When the gas-phase protolysis NbI5 + (CH3)2NNH2 → Nb(CH3N(CH3)NH)I4 + HI is calculated with ωB97X-D3(BJ), the Nb–I bond distance (reacting bond, first reactant) is 2.60 Å, the Mayer's bond order for the reacting niobium-iodine bond in the first-listed reactant is 1.27, the q(Nb) (Hirshfeld, reactant 1) is 0.46 e, the length of the reacting H–N bond in the second reactant is 1.01 Å and the Mayer's bond order for the reacting hydrogen-nitrogen bond in the second-listed reactant is 0.99.